Mg1 Pt1 Sc1 Zn1 in F4̄3m, No. 216
functional: DFT-r2SCAN
⟨V_Bader⟩(Sc): 10.7 Å3
⟨V_Bader⟩(Mg): 5.7 Å3
⟨V_Bader⟩(Pt): 31.3 Å3
⟨V_Bader⟩(Zn): 20.2 Å3